According to DFT-r2SCAN, MnNiPtV (Pmmm) has a shear modulus of 105 GPa, a Young's modulus of 264 GPa, a Poisson ratio of 0.26, a density of 11.4 g/cm³, a hydrostatic bulk modulus of 179 GPa and a universal anisotropy index of 0.98.